DFT results

hexagonal Sc14Pb2N10S3 in #187 / r2SCAN meta-GGA / volume 15 Å³ per atom
MgZnAs2 in Pca21 / HSE06 hybrid DFT / theoretical least direct gap 1.04 eV / theoretical band gap with spin-orbit coupling 1.03 eV
rhombohedral In8Sc7LaF48 in #148 / r2SCAN0 / magnetic moment 0.0 μB per atom
rhombohedral Ta2HfC in #166 / r2SCAN meta-GGA / shear modulus 68 GPa / Young's modulus 183 GPa
(001) triclinic WO5PF surface in #2 / r2SCAN+rVV10 / semilocal ionisation energy 9.11 eV / semilocal electron affinity 5.53 eV
GaAlO3 in Pna21 / r2SCAN meta-GGA / binding energy of a hydrogen-like donor 35.7 meV / orbital radius of a hydrogen-like donor 15.3 Å / static permittivity that screens a point charge 13.1
Na3Sr2TaO6 in Fddd / r2SCAN meta-GGA / bulk modulus 88 GPa
(100) tetragonal GaIn2Rh surface in #136 / r2SCAN+rVV10 / work function 4.1 eV